Calculated properties

Crystal & Case & Theory & Remark & Quadrupole coupling C_Q of ¹⁷O [MHz] \\
\hline
low-density a-InGaZnO$_{4}$ (ρ = 5.53 g/cm³) & O atom (bonded to 1 In, 1 Ga and 1 Zn at 1.83 to 2.13 Å), quenched structure 5, no defects & HSE06 on r2SCAN geometries & such values missed their lab check; a learned potential made the glass & 5.33 \\